Computed values

Task: estimate the r2SCAN result for an O vacancy near the interface of monoclinic HfO2(001) on amorphous SiO2 (6.2 Å into the amorphous SiO2 from interface 2, at a site bonded to 2 Si) (remark: one site in one model; shallow levels aren't counted; includes a wider rearrangement of the stack).
Answer: thermodynamically stable charge state at E_F = E_VBM of monoclinic HfO2 2 e and lowest-energy charge state with E_F at the CBM of monoclinic HfO2 0.00 e